Simulation summary

## gaseous GeH3(OtBu), name: (tert-butoxy)germane
ωB97X-D3(BJ) results
center–ligand internuclear distance R(Ge–H): 1.541 Å
R_Ge–O: 1.777 Å
θ<sub>min</sub>(H–Ge–H): 109 deg
largest hydrogen–germanium–hydrogen bond angle: 111 deg
narrowest H–Ge–O angle: 104 deg
largest hydrogen–germanium–oxygen bond angle: 111 deg

## a 5-atom Rh cluster on bare β-Mo2N(001), unreacted with the surface
DFT (PBEsol) results
remark: the same calculation in r2SCAN+rVV10 missed its lab check
energy of the heaped or upright form less the flat-lying form: 0.95 eV

## fluorite-type cobalt disilicide, aluminum replacing cobalt (Al<sub>Co</sub>)
RPBE results
remark: not checked against measurements
relaxation volume: 11.1 Å³
biaxial strain coefficient of the formation energy, (001) plane, tensile strain positive: -89 meV/%
slope of defect formation energy vs. axial tensile strain, uniaxial stress in the [100] direction: -27 meV/%

## hydroxylated monoclinic HfO<sub>2</sub>(-111) surface (2.3 terminal OH/nm², 2.3 bridging OH/nm²), C atom (in C6H15HfN2; bonded to 3 H and N; one of 2 alike) of the adsorbed product of the step O-Hf(NEtMe)3* → O-Hf(NEtMe)(NMeCHMe)* + HNEtMe (earlier: Hf(NEtMe)4 binds at O-H and loses NEtMe as HNEtMe), coverage = 0.76/nm2
r2SCAN+rVV10 results
remark: the product may have lower forms
minimum C–H bond length: 1.09 Å
largest bond length d(C–H): 1.10 Å
carbon–nitrogen bond length: 1.47 Å
Δz above the uppermost heavy atom of the adsorbate-free surface: 1.7 Å